DFT results

Q: What does r2SCAN give for Pr3Si2(201) surface (P4/mbm)?
A: The E_vac − EF is 3.2 eV.

Q: What does RPBE give for the (20-1) surface of Pd5Au7 (C2/m)?
A: The E_vac − EF is 5.0 eV.

Task: estimate the r2SCAN result for CaAu6(021) surface (C2/c).
Answer: E_vac − EF 4.1 eV

Q: What does r2SCAN give for the (310) surface of Nb5Mo (C2/m)?
A: The E_vac − EF is 4.0 eV.